DFT results

compound & system & method & remark & result \\
\hline
polar orthorhombic (Pca21) HfO2 with N on 3.12% of the anion sites and F on 3.12% of the anion sites & stress-free, Hf32O60N2F2 cell, single domain, axis 1 the long one and 3 along the polarization as counted from fluorite & DFT-PBEsol & not checked against measurements & piezoelectric coefficient d33 -1.2 pm/V; piezoelectric coefficient d31 -2.6 pm/V; piezoelectric coefficient d32 -1.9 pm/V; piezoelectric coefficient d15 -2.6 pm/V; piezoelectric coefficient d24 7.0 pm/V; thin-film piezoelectric coefficient d33,f along c, substrate-clamped -2.64 pm/V \\
wurtzite ZnO with Mg on 41.7% of the cation sites & stress-free, one quasi-random Zn28Mg20O48 cell, single domain & DFT (r2SCAN) & the same calculation in r2SCAN+rVV10 missed its lab check & piezoelectric coefficient d33 14.9 pm/V; piezoelectric coefficient d31 -6.8 pm/V; piezoelectric coefficient d15 -10.0 pm/V; thin-film piezoelectric coefficient d33,f along c, substrate-clamped 7.53 pm/V \\
wurtzite GaN with Zr on 6.25% of the cation sites and compensating vacancies on 2.08% of the cation sites & stress-free, one quasi-random Ga44Zr3N48 cell, single domain & hybrid DFT (HSE06) & the same calculation in r2SCAN+rVV10 missed its lab check & piezoelectric coefficient d33 3.5 pm/V; piezoelectric coefficient d31 -1.6 pm/V; piezoelectric coefficient d15 -3.3 pm/V; thin-film piezoelectric coefficient d33,f along c, substrate-clamped 2.60 pm/V \\
La,Y-codoped polar orthorhombic (Pca2_1) Hf0.5Zr0.5O2 with La on 3.12% and Y on 3.12% of the cation sites and compensating vacancies on 1.56% of the O sites & stress-free, one quasi-random Hf15Zr15LaYO63 cell, single domain, axis 1 the long one and 3 along the polarization as counted from fluorite & DFT (LDA) & not checked against measurements & piezoelectric coefficient d33 -3.5 pm/V; piezoelectric coefficient d31 -0.3 pm/V; piezoelectric coefficient d32 -3.1 pm/V; piezoelectric coefficient d15 -1.5 pm/V; piezoelectric coefficient d24 8.1 pm/V; thin-film piezoelectric coefficient d33,f along c, substrate-clamped -4.64 pm/V \\
La-doped polar orthorhombic (Pca2_1) ZrO2 with La on 6.25% of cation sites, compensating vacancies on 1.56% and uncompensated vacancies on 3.12% of the O sites & stress-free, one quasi-random Zr30La2O61 cell, single domain, axis 1 the long one and 3 along the polarization as counted from fluorite & r2SCAN+rVV10 & not checked against measurements; the gap is narrow, which makes responses unsure & piezoelectric coefficient d33 -4.0 pm/V; piezoelectric coefficient d31 -1.5 pm/V; piezoelectric coefficient d32 -3.5 pm/V; piezoelectric coefficient d15 -2.7 pm/V; piezoelectric coefficient d24 7.2 pm/V; thin-film piezoelectric coefficient d33,f along c, substrate-clamped -5.72 pm/V \\
wurtzite GaN with Ca on 12.5% of the cation sites and compensating vacancies on 4.17% of the N sites & stress-free, one quasi-random Ga42Ca6N46 cell, single domain & DFT (r2SCAN) & the same calculation in r2SCAN+rVV10 missed its lab check; the gap is narrow, which makes responses unsure & piezoelectric coefficient d33 7.8 pm/V; piezoelectric coefficient d31 -4.0 pm/V; piezoelectric coefficient d15 -5.1 pm/V; thin-film piezoelectric coefficient d33,f along c, substrate-clamped 5.11 pm/V \\
polar orthorhombic (Pca21) HfO2 with Dy on 18.8% of the cation sites and compensating vacancies on 4.69% of the O sites & stress-free, one quasi-random Hf26Dy6O61 cell, single domain, axis 1 the long one and 3 along the polarization as counted from fluorite & DFT (r2SCAN) & not checked against measurements; the polar phase is strongly distorted & piezoelectric coefficient d33 -0.6 pm/V; piezoelectric coefficient d31 0.5 pm/V; piezoelectric coefficient d32 -0.7 pm/V; piezoelectric coefficient d15 3.7 pm/V; piezoelectric coefficient d24 8.7 pm/V; thin-film piezoelectric coefficient d33,f along c, substrate-clamped -0.57 pm/V \\
polar orthorhombic (Pca21) HfO2 with Sr on 6.25% of the cation sites and compensating vacancies on 3.12% of the O sites & stress-free, one quasi-random Hf30Sr2O62 cell, single domain, axis 1 the long one and 3 along the polarization as counted from fluorite & r2SCAN+rVV10 & not checked against measurements & piezoelectric coefficient d33 -2.3 pm/V; piezoelectric coefficient d31 -1.7 pm/V; piezoelectric coefficient d32 -3.2 pm/V; piezoelectric coefficient d15 -3.5 pm/V; piezoelectric coefficient d24 5.0 pm/V; thin-film piezoelectric coefficient d33,f along c, substrate-clamped -3.87 pm/V \\